AgZrSc (Cmcm); DFT-r2SCAN (remark: metallic, and in good metals electrons carry most of the heat); K/G 3.05; longitudinal sound velocity vL 4.40 km s⁻¹; shear wave velocity 2.10 km s⁻¹; average acoustic velocity 2.36 km s⁻¹; ΘD 255 K; minimum lattice thermal conductivity 0.63 W m⁻¹ K⁻¹
PaRaO₂N (P4/mmm); DFT-r2SCAN; E_f -2.9 eV per atom